{"formula": "tetragonal SrCuGe", "sg": "I4_1md, no. 109", "case": "(1 1 0) surface plane, 4.6-Å-thick slab", "xc": "vdW-DF3-opt1", "work function Φ [eV]": 2.81}